DFT results

Compound  System  Functional  Remark  Result
aqueous conversion of [Cd(C3H4N2)(OH)(H2O)4]⁺ (octahedral, singlet, ligand bound by 1 ring N, protonated at ring N) to [Cd(C3H4N2)(OH)(H2O)2]⁺ (tetrahedral, singlet, ligand bound by 1 ring N, protonated at ring N)  balanced by liquid water; ligand, in any protonation state: imidazole  ωB97M-V/SMD//B3LYP-D4 with no outer waters  not checked against measurements  standard Gibbs energy change at 25 °C 0.9 kJ/mol
short-circuited metal-insulator-metal stack of hexagonal wurtzite Al0.67Sc0.33N(0001) with RuO2-terminated SrRuO3(001) on both sides  8 cation planes thick, ordered alloy with zigzag chains of the rarer cation, cubic perovskite SrRuO3 strained to fit the film, single domain  LDA on r²SCAN+rVV10 geometries  the same calculation in HSE06 missed its lab check; the electrode is strained by up to 6.2%; an electrode reconstructed; an interface reacted; a band edge is near the Fermi level in r2SCAN+rVV10, so carriers may spill into the film  Φ_n (P pointing away from the interface) 2.24 eV; electron barrier Φ_e at the interface with positive bound polarization charge 1.02 eV; hole injection barrier at the electrode from which the polarization points away 0.05 eV; hole barrier height for polarization directed toward the interface 1.27 eV